r2SCAN predicts that Zn₃B₇O₁₃F boracite has a Zn root mean square displacement (1D RMSD) at 0 K of 0.042 angstrom, a B root mean square displacement (1D RMSD) at 0 K of 0.048 angstrom, an O root mean square displacement (1D RMSD) at 0 K of 0.049 angstrom and a F root mean square displacement (1D RMSD) at 0 K of 0.063 angstrom.

HSE06 + spin-orbit coupling predicts that Hg3BeTe4 (I-42m) has an intrinsic Seebeck coefficient at room temperature of -752 μV K⁻¹, an intrinsic Seebeck coefficient at 600 K of -376 μV K⁻¹ and an intrinsic Seebeck coefficient at 900 K of -246 μV K⁻¹.

HSE06 + spin-orbit coupling gives holes in tetragonal ordered PbZr₀.₇₅Ti₀.₂₅O₃ (I4mm) a maximum PF/τ at room temperature of 7.0 ×10¹⁰ W/(m K² s), a maximum PF/τ at 600 K of 18 ×10¹⁰ W/(m K² s) and a maximum PF/τ at 900 K of 32 ×10¹⁰ W/(m K² s).

r2SCAN gives orthorhombic Zn₃RhSr₄ (Pmm2) an a-axis resistivity at room temperature of 24 μΩ-cm, an electrical resistivity along the b axis at room temperature of 49 μΩ-cm and a resistivity parallel to c at room temperature of 120 μΩ-cm.

r²SCAN+rVV10 gives Zn(NO3)2·2H2O (P21/c) a Zn root mean square displacement (1D RMSD) at 0 K of 0.048 angstrom, a N root mean square displacement (1D RMSD) at 0 K of 0.056 angstrom, a H root mean square displacement (1D RMSD) at 0 K of 0.150 angstrom and an O root mean square displacement (1D RMSD) at 0 K of 0.069 angstrom.

r2SCAN gives orthorhombic GaHo₃S₆ (Cmc2₁) (remark: signs depend on the cell's orientation) a piezoelectric coefficient e15 of 0.07 C m⁻², a piezoelectric coefficient e24 of -0.02 C m⁻², a piezoelectric coefficient e31 of -0.09 C m⁻², a piezoelectric coefficient e32 of -0.19 C m⁻² and a piezoelectric coefficient e33 of 0.13 C m⁻².

r²SCAN + spin-orbit coupling gives holes in B2 RhAl (Pm-3m) (remark: The undoped crystal's own electrons and holes change the coefficient by 10 μV/K or more up to 10²¹ per cm³ at 300 K, up to 10²¹ at 600 K and up to 10²¹ at 900 K, and the second set's often at heavier doping and lower temperature too. Those values, of which some even have their sign reversed, hang on the overlap, and on giving electrons and holes the same relaxation time. HSE06 gives these bands no gap) a 600 K Seebeck coefficient when doped to 1e+18 carriers per cubic centimeter of -8 μV K⁻¹, a 600 K Seebeck coefficient when doped to 1e+19 carriers per cubic centimeter of -8 μV K⁻¹, a 600 K Seebeck coefficient when doped to 1e+20 carriers per cubic centimeter of -8 μV K⁻¹ and a 600 K Seebeck coefficient when doped to 1e+21 carriers per cubic centimeter of -6 μV K⁻¹.

r2SCAN predicts that tetragonal NdSeF (P4/nmm) (remark: 4f levels left out) has a formation energy relative to the convex hull of 0.0 meV per atom and a mass density of 6.88 g cm⁻³.

r2SCAN predicts that hexagonal Zn₃PrP₃ (P6₃/mmc) (remark: has imaginary modes) has an electronic contribution to the dielectric constant of 12.9, a n of 3.59, a birefringence of 0.077, a normal-incidence reflectivity from ε∞ of 0.318, an electronic part of the polarisability (αel) of 27.0 Å³ per formula unit and a largest ωLO among the polar modes of 351 cm⁻¹.

r²SCAN and r²SCAN+rVV10 predicts that monoclinic C₇H₆N₄Zn (C2/c) has a largest ωLO among the polar modes of 3212 cm⁻¹.

r2SCAN gives tetragonal GaCo₂V₂Sb (I4̄2d) (at 300 kelvin) a heat-carrier mean free path (median) of 80 nm, a median speed of heat-carrying phonons of 3.1 km/s and a median lifetime of the phonons responsible for heat conduction of 24 ps.

PBEsol + spin-orbit coupling gives tetragonal ZnAu₃Sr₂Ge₄ (P4̄m2) a ΔSC of 0.21 meV, a relative spread of the superconducting gap of 23 %, a London length λL of 56 nm, a coherence length in the superconducting state of 410 nm, a phonon-enhanced Sommerfeld coefficient of 14 mJ/(K² mol of formula units) and a density of states at the Fermi level for both spins of 0.37 per eV per atom.

r2SCAN gives orthorhombic Ga₂Ca₅N₄ (Cmce) an average volume per atom of 17.4 Å³ per atom.

r²SCAN+rVV10 predicts that monoclinic EuLaI₄ (C2/c) (at 300 kelvin) has a frequency at 50% cumulative lattice thermal conductivity of 27 cm⁻¹ and a frequency at 90% cumulative lattice thermal conductivity of 81 cm⁻¹.

r2SCAN gives H-type La2Si2O7 (P-1) (at 600 K) an a-axis lattice thermal conductivity of 1.6 W/(m K), a lattice thermal conductivity along the b axis of 1.4 W/(m K) and a lattice thermal conductivity κl in the c direction of 1.5 W/(m K).

r²SCAN and r²SCAN+rVV10 predicts that hexagonal MoW₂Te₆ (P6̄m2) has a largest component of the Pockels tensor of 0.31 pm/V, a largest product of the cubed refractive index and the Pockels coefficient of 22.5 pm/V and a largest electro-optic n³r normalised to the permittivity along the field of 1.26 pm/V.

r2SCAN predicts that trigonal Ho₂O₂S (holmium oxysulfide) (P3̄m1) has an rms displacement of Ho along c at 298 K of 0.062 angstrom, a u_rms,⊥c(Ho, 298 K) of 0.061 angstrom, an rms displacement of O along c at 298 K of 0.070 angstrom, a u_rms,⊥c(O, 298 K) of 0.073 angstrom, an rms displacement of S along c at 298 K of 0.068 angstrom and a u_rms,⊥c(S, 298 K) of 0.074 angstrom.

r²SCAN + spin-orbit coupling predicts that mobile electrons in CrVO4-type indium phosphate (Cmcm) has a 600 K Seebeck coefficient when doped to 1e+18 carriers per cubic centimeter of -460 μV K⁻¹, a 600 K Seebeck coefficient when doped to 1e+19 carriers per cubic centimeter of -266 μV K⁻¹ and a 600 K Seebeck coefficient when doped to 1e+20 carriers per cubic centimeter of -102 μV K⁻¹.

r2SCAN gives monoclinic Zn₂GeF₈ (C2/m) a largest ωLO among the polar modes of 677 cm⁻¹.

r2SCAN gives orthorhombic GaNa₂KO₃ (Pnma) (at 300 kelvin) a frequency at 50% cumulative lattice thermal conductivity of 50 cm⁻¹ and a frequency at 90% cumulative lattice thermal conductivity of 267 cm⁻¹.

r2SCAN gives rock-salt ScSe (Fm-3m) a dω_max/dP of 5.6 cm-1/GPa, a γi of the highest-frequency mode of 2.07, a smallest Gruneisen parameter of phonon modes at 50 cm-1 and above of 2.07 and a K0 of 88 GPa.

r²SCAN+rVV10 predicts that trigonal AlSiAsS (P3m1) (at 300 kelvin) has a median group velocity of heat-carrying phonons along the direction of highest thermal conductivity of 2.8 km/s and a κ-weighted median phonon lifetime for transport along the most conductive direction of 45 ps.

r²SCAN + spin-orbit coupling predicts that mobile electrons in monoclinic KV₃O₈ (potassium trivanadate) (P2₁/m) has a maximum PF/τ at room temperature of 6.8 ×10¹⁰ W/(m K² s), a maximum PF/τ at 600 K of 10 ×10¹⁰ W/(m K² s) and a maximum PF/τ at 900 K of 11 ×10¹⁰ W/(m K² s).

r²SCAN+rVV10 predicts that orthorhombic SnSrSe₃ (Pnma) (at 300 kelvin) has a frequency below which phonons contribute 50% of κL in 100 nm grains of 52 cm⁻¹ and a frequency below which phonons contribute 90% of κL in 100 nm grains of 129 cm⁻¹.